Computed values

1. MgSn4Se5 (space group No. 166): r2SCAN+rVV10 shear modulus μ 30.6 GPa, E 78.0 GPa, lateral contraction ratio ν 0.28, mass density 5.78 g/cm^3, B 57.9 GPa, elastic anisotropy index Aᵁ 1.2
2. V6CrMn (space group No. 38): r2SCAN theoretical bandgap 0.00 eV